Calculated properties

compound & case & functional & remark & result \\
\hline
reaction Cu(hfac)(cod)(g) + 3 Al(CH3)3(g) → CuAl2(s) + Al(hfac)(CH3)2(g) + cod(g) + 7/8 CH3CCH(g) + 35/8 CH4(g) & cod: 1,5-cyclooctadiene, hfac: hexafluoroacetylacetonate & rev-vdW-DF2 & this method missed its lab check, putting depositions too far uphill & electronic reaction energy ΔEr -2.90 eV; Gibbs reaction energy at 200 °C, all gases at 1 bar each -4.24 eV; Gibbs reaction energy at 300 °C, all gases at 1 bar each -4.52 eV; Gibbs reaction energy at 400 °C, all gases at 1 bar each -4.79 eV \\
reaction intermediate for cleavage of the Ge–Se bond in GeH2(OH)-SeGeH3 (GeSe cluster model) by HCl in aqueous solution & 3 further explicit waters, etchant at 1 mol/L, its parts already together, associative path; at this point: adduct & ωB97M-V/SMD//B3LYP-D4 & - & Ge-Se WBO (bond to leaving group) 0.94; IAO charge on the central Ge atom 0.78 e; leaving-selenium IAO charge -0.35 e; Ge-Cl WBO (newly formed bond) 0.27 \\